{"formula": "4H-silicon carbide", "sg": "No. 186", "case": "B substitutional on C adjacent to a Ge substitutional on Si, 4H polytype, charge +1, spin 1, on the hexagonal site of Si and the quasi-cubic site of C, about C1 symmetry, nucleus: C with 4 Si at 1.89 to 1.90 Å, 3.04 Å from the atom with the most spin", "xc": "PBEsol on HSE06 geometries", "remark": "the ground state is unsure", "isotropic HFCC for ¹³C [MHz]": 4.83, "axial component b of the carbon-13 hyperfine tensor (A∥ = a + 2b) [MHz]": 4.54, "net unpaired spin inside the atomic Voronoi polyhedron [electrons]": 0.100}